VIr in P4/mmm, using the VCu cell parameters; PBEsol+SOC; DOS near E<sub>F</sub> (about ±0.2 eV) 1.182 states/eV per atom
Cu<sub>8</sub>Co in I4/mmm; GGA-PBEsol; total magnetic moment per atom 0.1 μB per atom
NaAlSi in P4/nmm; r2SCAN meta-GGA; frequency of the lowest Γ-point optical mode (negative values denote imaginary frequencies) 107.6 cm^-1
AsTe2 in R-3m, on the lattice of AsSe2; r2SCAN+D4; calculated VBM–CBM gap 0.0 eV
Y<sub>2</sub>W in I4/mmm, at p = 4 GPa; HSE03; volume per atom 25 Å3/atom
BaAgSn6 in P4/mmm; MS2 (remark: doubtful: it includes the strain energy of another functional's geometry); heat of formation -0.2 eV per atom
Y<sub>4</sub>Rh<sub>2</sub>Co<sub>2</sub>BC in I4/mmm, under uniaxial strain of -1.5% in the [001] direction; TM; total magnetic moment per atom 0.2 μB per atom
Cu<sub>7</sub>Si<sub>2</sub> in P-3m1, at p = 6 GPa; MACE-MPA-0 (machine-learned potential); volume per atom 12 Å3/atom
rhombohedral NiLa<sub>2</sub>MnO<sub>6</sub>; r2SCAN meta-GGA; volume per atom 12 Å3/atom
C<sub>4</sub>H<sub>5</sub>N<sub>3</sub>O<sub>2</sub> in P1; r2SCAN+D3(BJ) (remark: doubtful); electron band mass 2.65 mₑ
CrAlF<sub>6</sub> in Fm-3m; PBEsol+DMFT; largest lasting magnetic moment of any d shell in the paramagnetic regime 2.939 μ_B; max. d-shell μ<sub>inst</sub> 3.019 μ_B
Fe<sub>2</sub>NiAlC in P4/mmm; DFT-LDA; volume per atom 10 Å3/atom